DFT results

crystal  space group  system  method  result
Mg3Cd4S5Se2  R3m  -  DFT-r2SCAN  energy of formation -1.13 eV per atom
BaSr₂NiS₃O  C2/c  -  DFT-PBEsol  volume 23.2 Å³ per atom
ZrSn₂S₃Se₃  P3m1  +1.5% uniaxial strain along [11-20]  r²SCAN+D3(BJ)-ATM  energy relative to the unstrained cell 1.899 meV/atom; uniaxial stress, positive in tension 1.621 GPa
MnZn₃Te₄  P-42m  +0.8% biaxial strain in the (110) plane  DFT-PBEsol  volume 28.6 Å³ per atom